Calculated properties

- CH2C(CH)CH2O adsorbed on Ru(10-15): rev-vdW-DF2 (remark: this method missed its lab check) formation energy (against CH4(g), H2O(g) and H2(g)) 2.88 eV
- MoI adsorbed on Mo(110): r²SCAN+rVV10//rev-vdW-DF2 (remark: the same calculation in rev-vdW-DF2 missed its lab check; some starts fell apart, so it may be short-lived) formation energy (against Mo(s), HI(g) and H2(g)) -1.56 eV
- interstitial F in non-crystalline InGaZnO4, at a site where it rests at charge -1 as a fluoride ion, with F bonded to Ga at 1.93 Å, Zn at 2.01 Å, Zn at 2.29 Å, Fermi level at the conduction band minimum, against ½F2: r²SCAN (remark: a learned potential made the glass; not checked against measurements; one site in one model) formation energy (charge -1) -3.49 eV